* Cu2HgSiS2Se2 (space group Fmm2), Fe on the Si site (Fe_Si), sublattice concentration 1/4: GGA-PBEsol substitutional energy 1.14 eV
* Sc6AlN7 (space group C2/m), neutral N vacancy defect (Vac_N) (site 3 of 4), 42 atoms per supercell, pure elements as reference: GGA-PBEsol E_f 3.60 eV